First-principles data

Calculations on a Fe₂Co₂PtNi(101̄0) slab (#164) (slab thickness = 14.0 Å) with r2SCAN meta-GGA yield a N(E) within ~0.2 eV of EF of 0.543 states/eV per atom, a spin polarization ratio near the Fermi energy of -50.09 % and a maximum spin magnetic moment on a single atom of 3.176 μB.
With HSE06 hybrid DFT, we obtain for a neutral Pd-on-V antisite in VPd5Au2 (I4/mmm) (32-atom cell) (remark: doubtful: a missing or small moment may come from starting with too little spin, or none) a N(E) within ~0.4 eV of EF of 0.453 states/eV per atom.
With r2SCAN+rVV10, we obtain for a ScZn₂Ga₂(100) slab (#139) (slab thickness = 7.8 Å) an E_surf of 1.57 J m⁻².
With rVV10, we obtain for a sheet of AgCuS6 (C2/m) (2 layers) a theoretical Eg of 0.00 eV.
With r2SCAN+rVV10, we obtain for Hf₂ZrSnSe₇S (#8) an average volume per atom of 25.9 Å³ per atom.
With DFT (PBEsol), we obtain for the (100) surface of Sc2As (P4/nmm) (11.8 Å film) a N(E) within ~0.2 eV of EF of 1.080 states/eV per atom.
With r2SCAN meta-GGA, we obtain for a V₂Mn₃CoSi₂(112̄0) slab (#160) (slab thickness = 5.9 Å) (remark: doubtful) an E_surf of 2.35 J m⁻².
Calculations on Nb substituting for Hf in CaY2HfP4 (P2/m) (1 in 4) with DFT (PBEsol) yield a N(E) within ~0.4 eV of EF of 0.195 states/eV per atom.